Computed values

| Crystal | Space group | System | Functional | Remark | Result |
|---|---|---|---|---|---|
| bcc W(110) / 4 atomic planes of hcp Ti(0001) / hcp Ru(0001) junction | - | films in order from the bottom, supercell of 10/9/12 surface cells, strained ≤ 3.8% to match, close-packed rows of each film at 0° then 29° to those of the film below | r²SCAN | an idealized interface | d_interlayer (bottom W/Ti) 2.25 Å; W–Ti distance of closest approach between the Ti interlayer and the W beneath it 2.64 Å |
| a-SiO2 with a surface OH coverage of 4.1 per nm² | - | reaction [C2H3O2]* + Mo(CO)6 → [C2H3O2]Mo(CO)5* + CO at a full inhibitor layer of acetic acid (bound by AcOH + OH* → C2H3O2* + H2O; 3.4 per nm²), 1.45 nm² slab cell, gas phase at 10 Pa | transition-state theory on rev-vdW-DF2//r²SCAN+rVV10 | not checked against measurements; one patch of a glass that a learned potential made; the slab has a lower form; with estimated vibrations | Arrhenius activation energy for desorption of the gaseous product at 250 °C 0.09 eV; log10 k in s⁻¹ for the product desorption step at 250 °C 12.6 |
| Hf0.5Zr0.5O2 (polar orthorhombic, Pca2_1) co-doped with Al on 3.12% and Y on 3.12% of cation sites, with charge-compensating vacancies on 1.56% of the O sublattice | - | fully relaxed, single Hf15Zr15AlYO63 SQS | HSE06 on r²SCAN+rVV10 geometries | not checked against measurements | calculated band-gap energy (counting any defect levels) 5.30 eV |
| amorphous In-Ga-Zn oxide (In:Ga:Zn = 1:1:2) | - | O atom (neighbours Ga at 1.82 Å (which has 4 O), Zn at 1.89 Å (3 O), In at 2.11 Å (6 O)), defect-free, quenched sample 4 | r²SCAN | not checked against measurements; a learned potential made the glass | initial-state ΔBE(O 1s) vs. the O mean in the defect-free film -0.22 eV |
| iron | #229 | C at an interstitial site (C_i), FM, lowest-energy site, C coordinated by 6 Fe | RPBE | - | Bader charge on C -1.08 e; QTAIM atomic basin volume of C 8.1 Å3; magnetic moment on the C atom 0.16 μ_B; net magnetic moment change vs. the perfect lattice -0.1 μ_B |
| bare Ru(0001) | - | reaction HfCpCl3 → Hf(C5H5)Cl2* + Cl* (HfCpCl3 = trichloro(cyclopentadienyl)hafnium), 1.01 nm² cell | optB88-vdW//r²SCAN+rVV10 | r2SCAN+rVV10 missed its lab check on barriers | TS energy relative to separated reactants -2.28 eV |
| a-HfO2 with a surface OH coverage of 6.7 per nm² | - | reaction O-H* + HfCp2Me2 → O-Hf(C5H5)Me2* + CpH (HfCp2Me2 = bis(cyclopentadienyl)dimethylhafnium) at a full inhibitor layer of (dimethylamino)trimethylsilane (bound by SiMe3(NMe2) + H* → SiC3H9* + C2H7N; 2.5 per nm²), 1.19 nm² slab cell, gas phase at 10 Pa | transition-state theory on ωB97M-V//r²SCAN+rVV10 | not checked against measurements; from a constrained structure, not a true saddle; one patch of a glass that a learned potential made; with estimated vibrations | log10(k/s⁻¹) from the adsorbed state at 250 °C -12.6 |
| a-InGaZnO4 model prepared by cooling at 270 K/ps | - | O atom (bonded to 3 In and 1 Zn; to 4 In and 1 Zn without the defect; 3.42 Å from the defect) at interstitial H (charge -1; as a hydroxyl; nearest metals Zn at 2.4 Å, Zn at 2.5 Å, In at 2.7 Å, In at 2.8 Å and Ga at 3.2 Å) | HSE06 on r²SCAN geometries | such values missed their lab check; a learned potential made the glass; metals trap two of the electrons, and in HSE06 such forms are almost never as stable as charge +1 | ¹⁷O QCC (C_Q) 4.53 MHz |
| a-InGaZnO (In:Ga:Zn = 2:2:1) with one O atom replaced by N | - | in place of an O atom that was bonded to Ga at 1.86 and 1.92 Å and In at 2.17 Å, Fermi level at the bottom of the conduction band, with 1/2 N2 and 1/2 O2 as references | HSE06 | a learned potential made the glass; not checked against measurements, and a related check on crystals missed; one site in one model | E^f (q = +1) 5.81 eV; E^f (q = -1) 3.59 eV |
| the gas-phase reaction B(OtBu)3 → B(OH)(OtBu)2 + Me2C=CH2 | - | - | r²SCAN-D4//PBE0-D3(BJ) | not checked against measurements | Δ‡H at 298 K (one step) 216.2 kJ/mol |
| tetragonal (P42/nmc) HfO2 with Mg on 6.25% of the cation sites and compensating vacancies on 3.12% of the O sites | - | clamped to the polar phase's (001) plane at +2% biaxial strain, in its own lowest orientation, one quasi-random Hf30Mg2O62 cell | r²SCAN+rVV10 | this method missed its lab check; the tetragonal cell is distorted, and is tetragonal only on average; linear only in small fields | one third of the trace of the static dielectric tensor at fixed strain 37.8; clamped static out-of-plane κ for a fourfold axis lying in the film plane 41.2; ε_min^S (static, smallest principal value) 19.3; middle principal static relative permittivity at fixed strain 40.0; largest eigenvalue of the static dielectric tensor at fixed strain 53.9 |
| the gas-phase reaction Ir(MeCp)(cod) → Ir(cod) + MeCp | - | cod: 1,5-cyclooctadiene | a collision-limit estimate on ωB97M(2)//PBE0-D3(BJ) with Lindemann falloff | not checked against measurements; far from the other functionals | log10 of an upper bound on the rate constant in s⁻¹ at 300 °C, in 100 Pa of N2 -25.5 |
| bare Ir(111) | - | C atom (bonded to H and 2 C, and to Ir of the surface; one of 6 alike) of intact adsorbed benzene, coverage 0.98 per nm² | r²SCAN ΔSCF on r²SCAN+rVV10 geometries | not checked against measurements | core-level C 1s binding-energy shift (relative to C bonded to H and 2 C in gaseous C6H6, after adding the adsorbate-free surface's work function) -0.51 eV; initial-state part of the C 1s shift (relative to C bonded to H and 2 C in gaseous C6H6, after adding the adsorbate-free surface's work function) 2.34 eV; final-state (screening) part of the C 1s shift (relative to C bonded to H and 2 C in gaseous C6H6, after adding the adsorbate-free surface's work function) -2.85 eV |
| vacancy-compensated antipolar Pbca-ZrO2 (12.5 cation% Al, 6.25 cation% Si, 3.12% of O sites vacant) | - | fully relaxed, single Zr26Al4Si2O62 SQS | r²SCAN+rVV10 | - | average QTAIM atomic charge of Al 2.60 e; average QTAIM atomic charge of Zr 2.68 e; average QTAIM atomic charge of Si 3.30 e; average QTAIM atomic charge of O -1.40 e |
| tantalum nitride | #187 | WC-type structure, in hydrostatic tension | RPBE | not checked against measurements; in r2SCAN an instability sets in before the peak | theoretical strength in hydrostatic tension at the first true-stress peak 52.4 GPa; mean linear strain ε_eng at σ_peak 16 % |
| gaseous CoCp(CO)(N2)⁺ | - | doublet, cation of: carbonyl(cyclopentadienyl)(dinitrogen)cobalt | r²SCAN-D4//ωB97X-D3(BJ) | - | electronic energy of the S = 3/2 state relative to the S = 1/2 state 1.01 eV |